PBEsol predicts that the H-vacancy pair (H_i–Va_B) in hexagonal boron nitride (experimental lattice parameters, charge state 0, Cs symmetry) has a bond length r(H–N) in the defect centre of 1.039 Å and a H···N distance from the defect H atom to the nearest acceptor it points toward of 1.947 Å.
r²SCAN+rVV10 predicts that the etch step H2O2(g) → H2O (near the surface, with no covalent bond to it) + O (on its neighbour Si and the site's own Si), with the surface's Si-Si (the named bond) parted (the first reaction of H2O2 near the Si-Si back bond of (*Si)2Si(OH)2; once the site has reacted with 1 H2O) on Si(100)-(2×1) passivated with one H per dimer atom (two per dimer) (lateral cell area of 1.18 nm²) has a change in zero-point energy from the adsorbed state to the transition state of -0.05 eV, a change in zero-point energy from the separated reactants to the transition state of 0.04 eV, a ZPVE correction to the adsorption energy before reaction of 0.09 eV and a zero-point energy correction to the reaction energy, from separated reactants to product of 0.07 eV.
r2SCAN gives a free-standing (111) nanofilm (thickness 1.72 nm) of zirconium mononitride (ZrN) [Fm-3m] (conduction along [10-1] at 300 K, decomposed by atomic-sphere projection, 13 layers of atoms, each face ending in zirconium) (remark: magnetic here, unlike the bulk, perhaps spuriously; functionals differ widely on its moments) a layer-resolved ballistic conductance fraction (layer 1 from the top, Zr plane) of 15.7 %, a layer-resolved ballistic conductance fraction (layer 2 from the top, N plane) of 2.0 %, a layer-resolved ballistic conductance fraction (layer 3 from the top, Zr plane) of 7.5 %, a layer-resolved ballistic conductance fraction (layer 4 from the top, N plane) of 2.4 %, a layer-resolved ballistic conductance fraction (layer 5 from the top, Zr plane) of 14.2 % and a layer-resolved ballistic conductance fraction (layer 6 from the top, N plane) of 3.0 %.
r2SCAN predicts that H interstitial in low-density amorphous InGaZnO4 (5.53 g/cm³) (number of atoms: 168, sample index: 7) (remark: a learned potential made the glass; not checked against measurements; the RPA puts such levels lower in energy) has a (+1/-1) transition level below the conduction band minimum (most stable site for each charge state, hydride only for charge -1) of -0.70 eV and a depth of the thermodynamic transition level ε(+1/-1) below the CBM, using the most stable site for each charge of -0.43 eV.
rev-vdW-DF2 gives the reaction Co(CH3CH(CH2)CH3)Cl* → Co(CH3C(CH2)CH3)Cl* + H* on Al/Co-terminated CoAl(110) (remark: this method puts whole depositions too far uphill; the program warned about an electronic state) a reaction energy with each species adsorbed separately of -0.77 eV.
transition-state theory on HSE06-D3(BJ) on r²SCAN+rVV10 geometries predicts that one Br atom on free-standing monolayer h-BN with a four-atom hole (one N and its three neighbours) whose 6 rim atoms are replaced by O (remark: not checked against measurements; the atom probably desorbs more easily than it passes; rough, by a factor of ten or more; no tunnelling) has a decimal logarithm of the 25 °C crossing rate in s⁻¹ over the through-sheet barrier from the as-landed state of -19.1 and a decimal logarithm of the 400 °C crossing rate in s⁻¹ over the through-sheet barrier from the as-landed state of -2.2.
scalar-relativistic r²SCAN gives an isolated neutral Nb–In atom pair (lowest-energy electronic solution found) an energy of the next electron configuration found above the lowest at 0.4 Å separation of 0.01 eV, an energy of the next electron configuration found above the lowest at 0.45 Å separation of 0.26 eV, an energy of the next electron configuration found above the lowest at 0.6 Å separation of 0.38 eV, an energy of the next electron configuration found above the lowest at 0.7 Å separation of 0.11 eV, an energy of the next electron configuration found above the lowest at 0.8 Å separation of 0.01 eV and an energy of the next electron configuration found above the lowest at 0.9 Å separation of 0.01 eV.
RPBE on rescaled r²SCAN geometries gives a free-standing (111) nanofilm (thickness 0.67 nm) of iridium (Ir) [Fm-3m] (3 monolayers) (remark: this method missed its lab check on elements' work functions) a work function of 5.23 eV.
ωB97M-V//ωB97X-D3(BJ) gives the gas-phase dissociation GeMe2(iPr)⁺ → GeMe2 + iPr⁺ (remark: not checked against measurements; a structure keeps a stray imaginary mode) a 0 K dissociation energy of 2.81 eV.
RPBE on rescaled rev-vdW-DF2 geometries gives outward diffusion of F at the Al-terminated γ-TiAl(110) surface (indices of the four-atom cell, 1.5 F atoms/nm², from its most stable site up to 2.15 Å deep to that on the surface) (remark: not checked against measurements) an overall barrier height excluding zero-point energy of 0.40 eV.
r²SCAN+rVV10 gives BCl3 adsorbed on Ge(100)-(2×1), with one H on each dimer atom (1.28 nm² cell) (remark: not checked against measurements) a molecular adsorption energy (negative if bound) of -0.29 eV.
r²SCAN+rVV10 predicts that the reaction [C4H10O3P]H* + Hf(NMe2)4 → [C4H10O3P]Hf(NMe2)3* + HNMe2 (Hf(NMe2)4 = tetrakis(dimethylamido)hafnium) at a full inhibitor layer of butylphosphonic acid (bound by BuPO3H2 → PC4H10O3* + ½ H2; 5.4 per nm²), less one molecule per cell, on bare (110) face of tungsten (lateral cell area: 1.48 nm²) (remark: not checked against measurements; a chelated product may be lower; a product has no bond to the surface, and might desorb; the reference layer relaxed to a lower form) has an energy change of reaction from isolated reactants to adsorbed products of 0.49 eV.
r²SCAN+rVV10 predicts that tricarbonyl(2,3-dimethylbutadiene)ruthenium adsorbed on a full inhibitor layer of pyridine (bound by pyridine → C5H4N* + ½ H2; 4.5 per nm²), less one molecule per cell, on clean (100)-oriented TiN surface (lateral cell area: 1.78 nm²) (remark: its electronic state is in doubt) has a closest approach of the molecule's O to any inhibitor H atom of 2.52 Å, a Ru height of the precursor above the pristine layer's top heavy atom of 2.9 Å and an adsorbate net charge from Bader analysis of -0.02 e.
harmonic transition-state theory on optB88-vdW//rev-vdW-DF2 predicts that the reaction AlH(CH3)2Cl* + RhCl2* → Al(CH3)2Cl* + RhHCl2* on the Al/Rh-terminated RhAl(110) surface (remark: the same calculation in rev-vdW-DF2 missed its lab check on barriers; close to its periodic image, so may depend on the cell's size; only an estimate, as no saddle converged; further bonds break past the saddle) has a log10(k_rev/s⁻¹) at 300 °C, per site at unit coverages of 9.3.
r²SCAN+rVV10 with HSE06 band edges predicts that an O-on-Sb substitution in aluminum antimonide (AlSb) [F-43m] (remark: this method missed its lab check) has a most positive stable charge of 1 e and a lowest stable charge state of -1 e.
r2SCAN predicts that an O atom (bonded to 3 In and 1 Zn at 2.03 to 2.27 Å) in amorphous InGaZnO_x (In/Ga/Zn molar ratio 2/1/1) (defect-free, melt-quenched sample 6) (remark: such values missed their lab check; a learned potential made the glass) has a nuclear quadrupole coupling constant C_Q of ¹⁷O of -3.41 MHz and an EFG asymmetry parameter η of 0.51.
a collision-limit estimate on ωB97M-V//PBE0-D3(BJ) gives the gas-phase reaction SeMe(OiPr) → SeMe + OiPr (remark: not checked against measurements) a log₁₀ of the upper-bound high-pressure-limit rate coefficient in s⁻¹ at 200 °C of -6.0, a log₁₀ of the upper-bound high-pressure-limit rate coefficient in s⁻¹ at 300 °C of -1.7 and a log₁₀ of the upper-bound high-pressure-limit rate coefficient in s⁻¹ at 400 °C of 1.4.
ωB97M-V//ωB97X-D3(BJ) gives the gas-phase dissociation Si(NH2)⁻ → Si⁻ + NH2 (remark: not checked against measurements; a ground state's spin is unsure; the ion is at best metastable) a 0 K dissociation energy of 3.08 eV.
r2SCAN predicts that (Mg, Hf)-codoped w-Al0.67Sc0.33N with Mg on 8.33% and Hf on 8.33% of cation sites (0 GPa, Al24Sc16Hf4Mg4N48 quasirandom supercell, single configuration) (remark: the same calculation in r2SCAN+rVV10 missed its lab check) has a basal-plane high-frequency permittivity ε∞,11, 3 ∥ c of 5.18 and an ε∞,∥ of 5.52.
r²SCAN+rVV10 gives a gain peak (mostly the C-N stretch of N bonded to C and Mo) in the infrared difference spectrum (after less before, reacting groups only, field normal to the surface, 20 cm-1 line width) of the step O-H* + Mo(NtBu)2(NMe2)2 → O-Mo(NtBu)2(NMe2)* + HNMe2 on OH-terminated α-cristobalite SiO2(101) with 4.9 single Si-OH groups per nm² (lateral cell size 1.6 nm²) (remark: such values missed their lab check in r2SCAN+rVV10; the product may have lower forms) an ω_harm of 1263 cm^-1.
r²SCAN+rVV10 predicts that a free-standing (001) film of 6 cation layers cut from polar orthorhombic (Pca21) ZrO2 (polar axis c, with 1 × (O replaced by NH) on each face per 27 Å² cell, faces named by its polarization as cut) (remark: not checked against measurements; the film left that phase as it relaxed, and what it became depends on the search; sensitive to the arrangement of H) has a vacuum level difference between the polar faces (positive minus negative) of 0.00 eV.
r2SCAN gives an O atom (bonded to 2 Ga and 1 Zn at 1.83 to 1.95 Å) in amorphous In-Ga-Zn oxide (In:Ga:Zn = 5:1:6) (defect-free, quenched sample 2) (remark: such values missed their lab check; a learned potential made the glass) a nuclear quadrupole coupling constant C_Q of ¹⁷O of 4.90 MHz and an EFG asymmetry parameter η of 0.19.
r²SCAN+rVV10 gives the reaction SiCl2(g) + Cl* → SiCl3* (insertion in a surface bond) at a surface Si atom on Cl-covered Si0.75Ge0.25(001)-2×1, strained to the lattice of Si (−1.0%) (2.36 nm² cell) (remark: one random arrangement of the alloy) a transition-state interatomic distance of the Si–Si bond made in the reaction of 2.74 Å, a TS distance between the Si and Cl atoms that become bonded of 2.51 Å, a R(Si-Cl) in the transition-state geometry, bond broken of 2.20 Å and a lower bound on ν‡ (imaginary mode, absolute value) of 78 cm^-1.
r²SCAN ΔSCF on r²SCAN+rVV10 geometries gives a surface Zn atom (bonded to 3 O, and to Cl of the adsorbate; 1.3 Å below the adsorbate-free surface's top heavy atom) beside reacted AlMe2Cl (split into C2H6Al (on O) and Cl (on Zn)) on (0001)-oriented wurtzite-phase ZnO, surface-hydroxylated to 5.6 bridging OH groups/nm² (adsorbed at an areal density of 0.92/nm²) (remark: its lab check passed, but had no case like this; the slab has an unscreened polarization field; the slab's own field lowers the top's lines by roughly 0.2 eV against the substrate's; its calibration, in a metal, may not carry over; other products may be lower) a Zn 2p3/2 binding energy (referenced to the vacuum level of the adsorbate-free surface, calibrated to one measured line) of 1024.51 eV.